Calculated properties

## hexagonal niobium nitride (P-6m2), one C atom captured by the Nb monovacancy, C with 1 N in its coordination shell, host N pushed out of the lattice sites
DFT (r2SCAN) results
remark: not checked against measurements
ZPE-uncorrected E_bind(C_i–vacancy) with attraction taken as positive: 2.16 eV
ZPE-corrected binding energy of interstitial carbon to the vacancy (positive for attraction): 2.17 eV

## reaction MoO2Cl2* + Si* → MoO2Cl* + SiCl* on Si-terminated Mo3Si(110) precovered with 11.8 O per nm², A = 1.35 nm²
RPBE//rev-vdW-DF2 results
remark: the surface itself rearranges; the layer rearranges into a higher form than its reference, and a lower one may exist; it may split as it lands; the layer has a lower arrangement that the search missed; the barrier may be too high, as the path starts above the reactants' lowest state
transition-state energy relative to the separately adsorbed reactants: 4.15 eV

## reaction NiCp(NO)(g) + 1/2 Si2H6(g) → NiSi(s) + 4/5 CpH(g) + CO(g) + 1/10 H2(g) + NH3(g)
RPBE//rev-vdW-DF2 results
remark: this method missed its lab check, putting depositions too far uphill
ΔE_elec of reaction: -2.67 eV
free energy of reaction, ΔG_r, at 200 °C and a partial pressure of 1 bar for each gas: -3.48 eV
free energy of reaction, ΔG_r, at 300 °C and a partial pressure of 1 bar for each gas: -3.67 eV
free energy of reaction, ΔG_r, at 400 °C and a partial pressure of 1 bar for each gas: -3.87 eV

## α-cristobalite SiO2(101) with 4.9 F per nm², etch step (*O)3SiF + H(g) → (*O)2SiF• + *OH (H• breaking the Si-O back bond, from the O side), 1.63 nm² cell
rev-vdW-DF2//r2SCAN+rVV10 results
remark: not checked against measurements
reactant adsorption energy (negative if bound): -0.07 eV
reaction energy from separated reactants to product: 0.77 eV
reaction energy from separated reactants to product at the most favorable site found: 0.48 eV

## adsorbed NH on Rh(100)
RPBE//rev-vdW-DF2 results
remark: the same calculation in rev-vdW-DF2 missed its lab check
formation energy with NH3(g) and H2(g) as reference states: 0.10 eV

## cubic osmium monosilicide (Pm-3m), freestanding [111]-oriented nanowire, 0.87 nm in diameter,, 24 atoms/cell, cell formula Os12Si12
PBEsol on rescaled r2SCAN geometries results
electronic density of states at the Fermi energy, N(E_F): 0.875 states/(eV atom)

## layered hexagonal (held flat) AlN with Fe on 16.7% of the cation sites, stress-free, one quasi-random Al40Fe8N48 cell
DFT (r2SCAN) results
remark: the same calculation in HSE06 missed its lab check; an electronic state is unsure
calculated band gap (counting any defect levels): 0.25 eV

## Ga vacancy near the SiO2/GaN interface, polar faces, in GaN, 3.9 Å from interface 2 (GaN (000-1), N face, against SiO2), 4 N neighbours
hybrid DFT (HSE06) results
remark: one site in one model; the defect moves or rebonds away from this site; not converged with the cell's size; this method missed its lab check
effective correlation energy U_eff at charge state +1: -0.64 eV